Simulation summary

formula & symmetry & system & observed & method & remark & result \\
\hline
In₄S₇Sc₂Te & Pm & - & - & r²SCAN+D3(BJ) & - & density 4.173 g/cm³; mean distance to the nearest neighbour 2.532 Å; lattice constant a 6.747 Å; lattice constant b 3.940 Å; lattice constant c 13.73 Å; β of the conventional cell 100.9 ° \\
BiS₆Sc₃ & P2₁/m & - & - & DFT (LDA) & doubtful: it includes the strain energy of another functional's geometry & energy of formation -1.65 eV/atom \\
Co₄NiPt₄ & I4/mmm & (110) surface plane, slab thickness = 11.2 Å & - & DFT-HSE06 & doubtful: the cells may be in different spin or electronic states, so their differences needn't come from the stated change & net moment 1.23 μB/atom \\
Nb₄O₅ & P4₂/nmc & - & - & BEEF-vdW & - & density of states within about 0.4 eV of the Fermi level 0.326 states/eV per atom \\
Nb2RuTe4 & C2/m & - & - & DFT-PBEsol & - & elastic Debye temperature 290.2 K \\
MoBr3 & Pmmn & I substituting for Br (site 1 of 4), 1 in 24 & - & DFT-HSE06 & - & computed widest gap near the Fermi level 2.902 eV; computed gap between filled and empty levels 2.902 eV; net spin moment of the cell 0.000 μB; largest spin moment on one atom 2.306 μB \\
Pt₂S₁₀Sn₃ & P3̄m1 & neutral native tin interstitial, simulation box of 45 atoms & - & vdW-DF & - & largest spin moment on one atom 0.000 μB \\
SrGeN2 & I-42d & - & - & DFT-PBEsol & - & bulk modulus 117 GPa \\
Ni₂PdSn₄ & C2/m & (110) surface plane, slab thickness = 11.6 Å & - & DFT-PBEsol & - & work function 4.47 eV \\
As₂SSc₃ & Immm & - & - & DFT-r2SCAN & - & energy of formation -1.83 eV/atom \\
PdAl & P213 & Li substituting for Pd, 1 in 16 & - & DFT-r2SCAN & - & lattice constant a 4.867 Å; mean distance from the doped site to its 13 nearest neighbours 2.789 Å; change in volume per atom 0.121 % \\
NbSn₂ & I4/mmm & (100) surface plane, slab thickness = 5.4 Å & - & DFT-PBEsol & - & work function 4.46 eV \\
La2W2O9 & P-1 & - & formation enthalpy = -3707 kJ/mol, or -2.955 eV/atom & DFT-HSE06 & - & energy of formation -2.84 eV/atom \\
GeLaNNi & P4/nmm & (100) surface plane, slab thickness = 7.6 Å & - & DFT-r2SCAN & - & surface energy 1.36 J/m2 \\
Fe₂Sn₁₃ & P1̄ & (100) surface plane, slab thickness = 13.6 Å & - & DFT-PBEsol & - & density of states within about 0.2 eV of the Fermi level 0.487 states/eV per atom \\
BInNiRh₂ & P2/m & selenium at the boron position, 1 out of 6 & - & r²SCAN+SOC & - & density of states within about 0.4 eV of the Fermi level 0.470 states/eV per atom \\
CrRh₃ & P6₃/mmc & - & - & PBEsol+DMFT & - & largest lasting moment of a d shell in the paramagnet 1.226 μB; largest instantaneous moment of a d shell 2.511 μB; mass enhancement of the quasiparticles 1.681 \\
PdScY & Pnma & gold at the palladium position, 1 out of 8 & - & MACE-MPA-0 (machine-learned potential) & - & substitution energy -0.01 eV \\
AsAuTe & C2/m & (001) surface plane, slab thickness = 11.8 Å & - & DFT-PBEsol & - & work function 4.74 eV \\
Al₂Ga₄P₃Sb₃ & Pm & neutral vacant antimony site (next to 1 Al and 3 Ga), simulation box of 24 atoms & - & DFT-PBEsol & doubtful & net spin moment of the cell 0.341 μB; largest spin moment on one atom 0.038 μB \\
NbS₇SeW₃ & Cm & - & - & r²SCAN+D3(BJ) & - & energy of formation -1.01 eV/atom \\
N₄Nb₂TiZr & P3m1 & (112̄0) surface plane, slab thickness = 6.0 Å & - & MS-B86bl & - & work function 3.53 eV \\
Fe₂Ir & Cmcm & (001) surface plane, slab thickness = 10.1 Å & - & DFT-PBEsol & not the ground state; doubtful & surface energy 2.67 J/m2 \\
HfZrMoZn & F-43m & (110) surface, 9.3 Å film & - & r²SCAN+SOC & - & density of states within about 0.2 eV of the Fermi level 0.854 states/eV per atom \\
AlC₂RuZr₄ & P6̄m2 & nitrogen at the carbon position, 1 out of 8 & - & DFT-PBEsol & - & density of states within about 0.4 eV of the Fermi level 0.544 states/eV per atom \\
Hf₂S₄Se₂Sn & P3m1 & neutral antisite selenium on the sulfur sublattice (site 4 of 4), 36-atom supercell, referenced to the pure elements & - & HSE06+D3(BJ) & doubtful: it includes the strain energy of another functional's geometry & defect formation energy 0.50 eV \\
Hf₂Pt₂S₃Se₅ & Cm & - & - & PET-OMat-S+D3(BJ) (machine-learned potential) & without LO-TO splitting & top optical phonon 380 cm-1 \\
Nb4N5 & I4/m & Na substituting for Nb, 1 in 16 & - & DFT-r2SCAN & - & substitution energy 2.34 eV \\
CaMgSi2P4 & I-4 & (100) surface, 6.3 Å film & - & DFT-HSE06 & - & electron affinity 5.44 eV \\
CuGaOS & P2₁/c & (001) surface plane, slab thickness = 8.8 Å & - & DFT-HSE06 & - & ionization energy 5.97 eV \\
Au₂Ga₂Y & I4/mmm & - & - & DFT-PBEsol & - & density of states within about 0.2 eV of the Fermi level 0.447 states/eV per atom \\
CGa₂V₆ & I4/mmm & (101) surface plane, slab thickness = 4.4 Å & - & DFT-HSE06 & - & work function 4.14 eV \\